amorphous 5:1:6 indium-gallium-zinc oxide, O atom (of those within 4 Å) whose 1s level changes most at interstitial H (charge -1) by LAK on r²SCAN geometries (remark: such values missed their lab check; a learned potential made the glass; some sites include a lasting rearrangement of the glass; most sites probably have a lower form) => average absolute ¹⁷O quadrupole coupling constant C_Q for 28 sites 3.00 MHz, smallest absolute ¹⁷O quadrupole coupling constant C_Q among 28 sites 1.14 MHz, highest absolute value of C_Q(¹⁷O) across 28 sites 5.09 MHz, spread (1 s.d.) in the absolute value of the nuclear quadrupole coupling constant C_Q of ¹⁷O among 28 sites 1.08 MHz, unsigned ¹⁷O QCC (C_Q), avg. of the 5 O(1 In, 3 Zn) sites 2.42 MHz
amorphous 2:1:1 indium-gallium-zinc oxide, O atom (neighbours Ga at 1.80 Å (which has 4 O), Ga at 1.89 Å (5 O), In at 2.13 Å (6 O); 3.46 Å from the defect) at an O vacancy holding one H (charge +1; as H on metal; the missing O was bonded to 1 In, 2 Ga and 1 Zn; nearest metals Ga at 1.8 Å, Zn at 1.8 Å, In at 2.2 Å, Ga at 2.9 Å and In at 3.7 Å) by HSE06 ΔSCF on r²SCAN geometries (remark: not checked against measurements; a learned potential made the glass; without the cell's charged background, about 0.2 eV higher per unit of positive charge) => O 1s binding energy relative to the average for oxygen in the defect-free film -0.31 eV